compound & symmetry & theory & compression modulus [GPa] \\
\hline
Zr2RuC & P63/mmc & r2SCAN & 183 \\